DFT results

formula  space group  experiment  functional  result
Cu8SiS6  Pmn21  density = 5.2 g/cm³ (theoretical density from X-ray cell)  r²SCAN  E<sub>hull</sub> 48 meV per atom; cohesive energy E<sub>c</sub> 3.90 eV per atom; crystal density 5.24 g/cc
AgBr<sub>2</sub>Cl<sub>4</sub>Tl<sub>5</sub>  #38  -  r²SCAN+rVV10  E<sub>hull</sub> 90 meV per atom; cohesive energy E<sub>c</sub> 2.88 eV per atom; crystal density 6.04 g/cc; formation energy E<sub>f</sub> calculated with spin–orbit coupling (SOC) -0.883 eV per atom